DFT results

| crystal | case | theory | remark | result |
|---|---|---|---|---|
| freestanding Hf0.5Zr0.5O2 membrane with (010) faces and 6 cation layers, derived from the antipolar orthorhombic Pbca polymorph | indexed on a 10.0 × 5.2 × 5.1 Å cell, Hf and Zr in alternate planes, with 2 × (O replaced by 2 F) on each face per 51 Å² cell | r²SCAN+rVV10 | the same calculation in HSE06 missed its lab check; the k-mesh can miss a band edge | ionisation energy (from the bulk band edge, face with the higher vacuum level) 8.41 eV; ionisation energy (from the bulk band edge, face with the lower vacuum level) 8.24 eV |
| free-standing HfO2 slab (parent phase: tetragonal P42/nmc, orientation: (001), cation layers: 8) | indexed on a 3.6 × 3.6 × 5.2 Å cell, with 2 × (O replaced by 2 F) on each face per 25 Å² cell | r²SCAN+rVV10 | the same calculation in HSE06 missed its lab check; it may have no barrier to the lower form; only metastable; the k-mesh can miss a band edge | ionisation energy (from the bulk band edge, mean of both faces) 8.77 eV |